Simulation summary

r²SCAN+SOC run on C8H18Cl2Cu2S2 (P21/c, no. 14) finished: VB spin splitting = 0.00 meV, VB spin-splitting coefficient α = 0.00 eV Å, conduction-electron spin splitting = 0.00 meV, conduction-band spin-splitting coefficient α = 0.00 eV Å
r²SCAN+rVV10 run on C12H19NOZn (P-1, no. 2) finished: dNN(H–C) = 1.08 angstrom, dNN(N–C) = 1.35 angstrom, dNN(C–O) = 1.41 angstrom, dNN(Zn–C) = 1.97 angstrom
DFT-r2SCAN run on TiPt2 (Cmcm, no. 63) finished: electronic density of states at the Fermi level N(EF) = 0.82 per eV per atom
r²SCAN+rVV10 shifted to the HSE06 gap run on K2LaYS4 (P2/m) finished: index of refraction at 589 nm for light polarized perpendicular to the ab-plane = 2.15, RI at 589 nm (along b) = 2.28, refractive index for 589 nm light polarised parallel to the a-axis = 2.29
DFT-r2SCAN run on Ca2AuGe (P21/m, no. 11) finished: ωp = 2.56 eV, RMS Fermi velocity = 3.67 ×10⁵ m/s, λ × ρ0 = 29.6 ×10⁻¹⁶ Ω m², ωp,min = 1.55 eV, Drude plasma energy (maximum over directions) = 3.54 eV, resistivity–mean free path product along the best axis = 16.2 ×10⁻¹⁶ Ω m²
DFT-r2SCAN run on C10H11NTe (P-1) finished: r2SCAN band gap without spin-orbit coupling = 3.04 eV
r²SCAN+rVV10 run on W3(PO4)2(P2O7)3 (P-3c1) finished: calculated Eg^dir (with SOC) = 1.87 eV
r²SCAN+rVV10 run on Cs2Li2USe4 (C2/m, no. 12) finished: E_form = -1.57 eV atom⁻¹
r²SCAN+rVV10 run on KAgSn2Br6 (P1, no. 1) finished: potassium 3p occupation number per atom = 6.0, occupied K 3p band center relative to the valence band maximum = -13.00 eV, silver 4d occupation number per atom = 9.9, occupied Ag 4d band center relative to the valence band maximum = -2.30 eV, tin 5s occupation number per atom = 1.9, occupied Sn 5s band center relative to the valence band maximum = -5.02 eV
DFT-r2SCAN run on PtGaF6 (P-1, no. 2) finished: compression modulus = 43 GPa
DFT-HSE06 run on Y11Ta5O28 (Pm, no. 6) finished: calculated Eg^dir = 2.00 eV, calculated band gap with SOC = 1.87 eV, calculated Eg^dir (with SOC) = 1.91 eV
DFT-r2SCAN run on SmRhZn (Pnma) finished: imaginary dielectric function ε2 (interband only) at 3 eV = 16, imaginary dielectric function ε2 (interband only) at 5 eV = 5.4
DFT-r2SCAN run on mercuric sulfate (Pmn21, no. 31) finished: band gap pressure coefficient = 41.1 meV/GPa, calculated band-gap deformation potential dE_g/d ln V = -2.70 eV, calculated slope of the minimum direct gap vs. ln(V/V0) = -4.65 eV, bulk modulus of elasticity = 65.8 GPa
r²SCAN+rVV10 run on BaIn2As2 (P63/mmc, no. 194) finished: electronic density of states at the Fermi level N(EF) = 0.002 per eV per atom
r²SCAN+rVV10 run on KSrPuBr6 (P-31c, no. 163) finished: saturation magnetisation μ_0M_s = 0.17 T
DFT-r2SCAN run on ScRh2Ga3 (Cmcm, no. 63) finished: gallium 4p occupation number per atom = 2.1, Ga 4p-band center vs. EF (occupied states) = -3.72 eV
r²SCAN+rVV10 run on cattiite (Mg3(PO4)2·22H2O) finished: hydrogen 1s occupation number per atom = 0.4, occupied H 1s band center relative to the valence band maximum = -6.58 eV, phosphorus 3p occupation number per atom = 1.1, occupied P 3p band center relative to the valence band maximum = -4.21 eV, oxygen 2p occupation number per atom = 5.1, occupied O 2p band center relative to the valence band maximum = -3.17 eV
DFT-r2SCAN run on V3Ru3Ir2 (Pmmm) finished: largest sphere-integrated spin magnetic moment = 0.58 μB
DFT-r2SCAN run on silicon hexaboride (R-3m, no. 166) finished: density ρ = 2.38 g/cc [lab value: SiB6 (Pnnm): density = 2.42 g/cm³ (pycnometry)]
r²SCAN+rVV10 run on niobium oxytriiodide (C2, no. 5) finished: energy offset between the first and second valence bands = 0.14 eV
DFT-r2SCAN run on Nb2Ga (I4/mcm) finished: nearest-neighbour Ga–Ga distance = 2.60 angstrom, dNN(Nb–Ga) = 2.70 angstrom
DFT-r2SCAN run on YNiZn (Pnma, no. 62) (remark: metallic, and in good metals electrons carry most of the heat) finished: Pugh's ratio B/G = 3.03, speed of sound (longitudinal) = 4.51 km/s, speed of sound (transverse waves) = 2.16 km/s, average sound speed v_avg = 2.43 km/s, Debye temperature TD = 278 K, minimum phonon thermal conductivity = 0.73 W m⁻¹ K⁻¹
DFT-r2SCAN run on Cu2Hg2SF6 (Fd-3m) finished: calculated band gap with SOC = 0.00 eV
DFT-r2SCAN run on PuGa3 (R-3m, no. 166) finished: net magnetic moment μ = 0.00 μB/atom